Formula & Space group & System & experiment & Theory & Remark & Result \\
\hline
InGa3As2Sb2 & R3m & - & - & TASK & - & calculated smallest direct gap 0.152 eV \\
Sn3Pb & Pm-3m & - & - & PBEsol & doubtful & density of states within about 0.4 eV of the Fermi level 0.471 states/eV per atom \\
Ra4AsP3H4 & R3m & - & - & PET-MAD-S 1.6 (machine-learned potential) & - & elastic Debye temperature 153.1 K \\
Ti2CuAg3 & P-6m2 & -1.5% biaxial strain in the (11-20) plane & - & TM & - & calculated band gap 0.0 eV \\
ZnCd3In2P2N8 & P1 & - & - & r2SCAN & - & volume 13 Å³ per atom \\
YAlCO & P63mc & - & - & PBEsol & - & bulk modulus 162 GPa \\
Rb2HfCl6 & P-3m1 & on the lattice of Rb2TiCl6 & - & r2SCAN-L & - & calculated band gap 4.2 eV \\
Co8Al3C & P422 & on the lattice of W8Al3C & - & PBEsol+SOC & - & density of states within about 0.4 eV of the Fermi level 1.475 states/eV per atom; largest spin moment on one atom 1.477 μB; largest orbital moment on one atom, in size 0.099 μB \\
β-Ga2O3 & - & - & formation enthalpy -256 kcal/mol & HSE06 & doubtful: it includes the strain energy of another functional's geometry & energy of formation -2.0 eV per atom \\
GaAlBP3 & P3m1 & +0.75% biaxial strain in the (0001) plane & - & GW (G0W0@HSE06) & - & calculated band gap 2.0 eV \\
ZnCd4SeTe4 & Imm2 & - & - & r2SCAN & without LO-TO splitting & top optical phonon 183 cm⁻¹ \\
ZnIn3PTe3Se & P1 & - & - & PBEsol & - & highest zone-centre vibration of the computed cell 319.6 cm⁻¹; energy of mixing from ZnIn3PTe4 and ZnIn3PSe4 in the P1 structure 3.957 meV/atom \\
AgScI4 & I-4 & at 3 GPa & - & PBEsol & without LO-TO splitting & top optical phonon 275 cm⁻¹ \\
CuGaSi2O6 & R32 & - & - & OFR2 & - & calculated band gap 0.0 eV \\
TaPd3 & Pmmn & - & - & rMS-RPBEl & - & density of states within about 0.2 eV of the Fermi level 0.524 states/eV per atom \\
TiNb2Pt & Ama2 & - & - & PBEsol & without LO-TO splitting & top optical phonon 336 cm⁻¹ \\